crystal	case	functional	remark	result
Cl substituting for Rh at the Σ5 (310)[001] symmetric tilt grain boundary in CsCl-type RhAl	one solute atom per 0.84 nm²	RPBE	not checked against measurements	energy change on moving the solute from a substitutional site in bulk RhAl to the most stable segregation site -2.18 eV
Si substituting for Al at the coincidence interface of RhAl(110) with O-terminated α-quartz SiO2(0001)	substituting for Al 1.0 Å from the interface plane, one solute atom per 1.25 nm², matched at 10:6 surface cells, rotated by 0°, SiO2 strained by 0.9% and -1.1%	DFT-r2SCAN	not checked against measurements; an idealized interface, with no sites tried inside the SiO2; the partner has distorted	segregation energy relative to a substitutional site in bulk RhAl (negative = favorable segregation) -0.82 eV